First-principles data

Calculations on ScNi3Ga2 in P6/mmm, no. 191 with DFT-r2SCAN yield an electric field gradient Vzz at Sc of 0.67 ×10²¹ V/m², a (Vxx − Vyy)/Vzz at the Sc site of 0.00, a Sc quadrupolar coupling constant CQ (absolute value) of 3.56 MHz, a highest pure quadrupole resonance frequency of scandium of 0.763 MHz, an electric field gradient Vzz at Ni of 0.99 ×10²¹ V/m² and a (Vxx − Vyy)/Vzz at the Ni site of 0.92. Calculations on Sc4AuPSe2 in P2/m with DFT-r2SCAN yield an electric field gradient Vzz at P of 0.36 ×10²¹ V/m² and a (Vxx − Vyy)/Vzz at the P site of 0.24. Calculations on LaRhBr in R-3m, no. 166 with r2SCAN+rVV10 yield an electric field gradient Vzz at Br of -0.85 ×10²¹ V/m², a (Vxx − Vyy)/Vzz at the Br site of 0.00, a Br quadrupolar coupling constant CQ (absolute value) of 6.32 MHz and a highest pure quadrupole resonance frequency of bromine of 3.16 MHz. Calculations on Rb3Tl2Cl3F2 in I4/mmm, no. 139 with r2SCAN+rVV10 yield an electric field gradient Vzz at Tl of -0.40 ×10²¹ V/m², a (Vxx − Vyy)/Vzz at the Tl site of 0.00, an electric field gradient Vzz at F of -1.49 ×10²¹ V/m² and a (Vxx − Vyy)/Vzz at the F site of 0.00. Calculations on Zr4Ga3 in P6/mmm with DFT-r2SCAN yield an electric field gradient Vzz at Ga of -7.41 ×10²¹ V/m², a (Vxx − Vyy)/Vzz at the Ga site of 0.79, a Ga quadrupolar coupling constant CQ (absolute value) of 30.6 MHz and a highest pure quadrupole resonance frequency of gallium of 16.8 MHz. With DFT-r2SCAN, we obtain for Y6RuS4 in Cmcm, no. 63 an electric field gradient Vzz at Ru of -12.6 ×10²¹ V/m², a (Vxx − Vyy)/Vzz at the Ru site of 0.10, a Ru quadrupolar coupling constant CQ (absolute value) of 140 MHz and a highest pure quadrupole resonance frequency of ruthenium of 42.0 MHz. Calculations on KGaP4O12 in C2/m, no. 12 with DFT-r2SCAN yield an electric field gradient Vzz at K of 1.08 ×10²¹ V/m², a (Vxx − Vyy)/Vzz at the K site of 0.92, a K quadrupolar coupling constant CQ (absolute value) of 1.58 MHz, a highest pure quadrupole resonance frequency of potassium of 0.895 MHz, an electric field gradient Vzz at Ga of -2.85 ×10²¹ V/m² and a (Vxx − Vyy)/Vzz at the Ga site of 0.81. With DFT-r2SCAN, we obtain for Au2Zn2In in P4/mbm, no. 127 an electric field gradient Vzz at Zn of 2.65 ×10²¹ V/m², a (Vxx − Vyy)/Vzz at the Zn site of 0.57, a Zn quadrupolar coupling constant CQ (absolute value) of 7.81 MHz, a highest pure quadrupole resonance frequency of zinc of 2.22 MHz, an electric field gradient Vzz at In of -4.01 ×10²¹ V/m² and a (Vxx − Vyy)/Vzz at the In site of 0.00. Calculations on RbK2GaI4 in P2/m, no. 10 with r2SCAN+rVV10 yield an electric field gradient Vzz at Rb of -0.87 ×10²¹ V/m², a (Vxx − Vyy)/Vzz at the Rb site of 0.26, a Rb quadrupolar coupling constant CQ (absolute value) of 2.81 MHz, a highest pure quadrupole resonance frequency of rubidium of 1.42 MHz, an electric field gradient Vzz at Ga of 0.25 ×10²¹ V/m² and a (Vxx − Vyy)/Vzz at the Ga site of 0.66. With DFT-r2SCAN, we obtain for Hf2ZrTi3N6 in C2/m, no. 12 an electric field gradient Vzz at Hf of -0.99 ×10²¹ V/m², a (Vxx − Vyy)/Vzz at the Hf site of 0.25, a Hf quadrupolar coupling constant CQ (absolute value) of 80.4 MHz, a highest pure quadrupole resonance frequency of hafnium of 17.1 MHz, an electric field gradient Vzz at Zr of 0.13 ×10²¹ V/m² and a (Vxx − Vyy)/Vzz at the Zr site of 0.67. Calculations on Sc4NiPt2 in R-3m with DFT-r2SCAN yield an electric field gradient Vzz at Ni of 0.41 ×10²¹ V/m², a (Vxx − Vyy)/Vzz at the Ni site of 0.00, a Ni quadrupolar coupling constant CQ (absolute value) of 1.59 MHz and a highest pure quadrupole resonance frequency of nickel of 0.797 MHz. With DFT-r2SCAN, we obtain for Yb6RuO12 in R-3, no. 148 an electric field gradient Vzz at Ru of 4.71 ×10²¹ V/m², a (Vxx − Vyy)/Vzz at the Ru site of 0.00, a Ru quadrupolar coupling constant CQ (absolute value) of 52.3 MHz and a highest pure quadrupole resonance frequency of ruthenium of 15.7 MHz.